DFT results

r2SCAN gives the (100) intermetallic NiCu surface in Pnma (film 3.5 angstroms in thickness) a net magnetization of 0.4 μB/atom.